{"compound": "indium oxide iodide", "space_group": "Pmmn", "method": "derived from a calculation of effective masses (r2SCAN on HSE06+D3's structure, without spin-orbit coupling)", "average in-plane electron effective mass (r2SCAN) [m_0]": 0.24}
{"compound": "In₄Sn intermetallic", "space_group": "R3̄m", "method": "r2SCAN", "formation energy per atom [eV/atom]": 0.02}
{"compound": "rock-salt lead monotelluride", "space_group": "Fm3̄m", "method": "PBEsol", "density [g/cc]": 8.32, "lab value": "density = 8242 kg/m³ (cubic, 300 K)"}
{"compound": "AlB2-type titanium diboride", "method": "r2SCAN", "r2SCAN harmonic volumetric specific heat at 298 K [MJ/(m³·K)]": 2.81}
{"compound": "NaPd₃Tl₆ intermetallic", "space_group": "P6/mmm", "method": "r2SCAN", "formation energy per atom [eV/atom]": -0.10}
{"compound": "Pb₂SnCl₆ (lead tin chloride)", "space_group": "P2₁2₁2₁", "method": "r2SCAN+rVV10", "density [g/cc]": 5.34, "cohesive energy Ec [eV/atom]": 3.33}
{"compound": "Sb₃AsO₆", "space_group": "P1̄", "method": "r2SCAN+rVV10", "density [g/cc]": 5.22, "energy above the convex hull of competing phases [meV/atom]": 40, "cohesive energy Ec [eV/atom]": 4.23}
{"compound": "KBeSb", "space_group": "P4/nmm", "method": "HSE06", "calculated bandgap [eV]": 0.57}
{"compound": "TaGeAs", "space_group": "P4/nmm", "method": "phonons alone in r2SCAN, at 300 K", "mean free path of conduction electrons at room temperature with the r2SCAN meta-GGA [nm]": 7.4}
{"compound": "ThAl₂C₂ (thorium aluminum carbide)", "space_group": "P3̄m1", "system": "wavelength: 633, thickness: 10", "method": "r2SCAN", "lowest plasma energy Ep over electric-field directions [eV]": 1.80, "photon-energy span of the optically clear window above the lowest-lying plasmon mode [eV]": 0.00, "optical reflectivity at a wavelength of 633 nm [%]": 31, "Q_LSP (−ε′/ε″) at 633 nm": 0.00, "CIE L*": 69, "colour coordinate a*": -5}
{"compound": "BaCd₅ intermetallic", "space_group": "P6/mmm", "method": "phonons alone in r2SCAN, at 300 K", "mean free path of conduction electrons at room temperature with the r2SCAN meta-GGA [nm]": 7.2}
{"compound": "Li2ZnSi", "space_group": "P63/mmc", "method": "phonons alone in r2SCAN, at 300 K", "mean free path of conduction electrons at room temperature with the r2SCAN meta-GGA [nm]": 20.6}
{"compound": "NaSb₃O₄I₂", "space_group": "P1", "method": "r2SCAN", "volume [Å^3/atom]": 22.9}
{"compound": "SrAc₂Te₂Se", "space_group": "Immm", "method": "r2SCAN+rVV10", "photon-energy span of the optically clear window above the lowest-lying plasmon mode [eV]": 0.02, "spectral bandwidth of optical hyperbolicity [eV]": 0.00, "CIE 1976 a,b chroma": 21, "CIE L*": 34, "colour coordinate a*": 18, "colour coordinate b*": -10}
{"compound": "GaGeP", "space_group": "P3m1", "method": "r2SCAN", "electron density-of-states effective mass [m_0]": 0.31, "m*e along the lightest axis [m_0]": 0.13, "energy separation to the next conduction band at the CBM [eV]": 0.49, "m*_DOS,h [m_0]": 0.95, "hole effective mass in the lightest direction [m_0]": 0.31, "energy separation to the next band at the valence band maximum [eV]": 0.00}
{"compound": "TiV₃Mn₄As₄ (titanium vanadium manganese arsenide)", "space_group": "P4̄3m", "method": "PBE", "formation energy per atom [eV/atom]": -0.23}
{"compound": "LaBiO₂Cl₂", "space_group": "P4mm", "method": "PBEsol", "density [g/cc]": 6.71}
{"compound": "NaZn₃GaO₅ (sodium zinc gallium oxide)", "space_group": "P1", "method": "r2SCAN", "formation energy per atom [eV/atom]": -1.76}
{"compound": "Rb₂Bi₂O₅ (rubidium bismuth oxide)", "space_group": "P4/mmm", "method": "r2SCAN, from the optical spectrum", "plasma frequency ωp of the free electrons [eV]": 4.15}
{"compound": "Ni₂SbTe", "space_group": "P6̄m2", "method": "r2SCAN+rVV10", "spectral bandwidth of optical hyperbolicity [eV]": 0.00, "CIE 1976 a,b chroma": 21, "CIE L*": 82, "colour coordinate a*": -3, "colour coordinate b*": 20, "lowest plasma energy Ep over electric-field directions [eV]": 5.20}
{"compound": "Na₂Tl intermetallic", "space_group": "P3̄m1", "method": "r2SCAN", "formation energy per atom [eV/atom]": -0.05}
{"compound": "Er₃Tl intermetallic", "space_group": "Pm3̄m", "method": "r2SCAN", "remark": "4f moments left out", "maximum local magnetic moment [Bohr magnetons]": 0.36, "volume magnetization μ0M [T]": 0.17, "unsigned degree of spin polarisation at EF [%]": 51, "min(E_non-FM) − EFM [meV per magnetic atom]": 15}
{"compound": "LiBrO₃·H₂O", "space_group": "P1", "method": "rev-vdW-DF2", "volume [Å^3/atom]": 11.4}
{"compound": "LiCuAl intermetallic", "space_group": "Imma", "method": "r2SCAN", "α_sol (flat surface) [%]": 30, "Q_LSP (−ε′/ε″) at 250 nm": 0.84, "optical reflectivity at a wavelength of 250 nm [%]": 52, "visible light transmittance of a film 10 nm thick [%]": 24}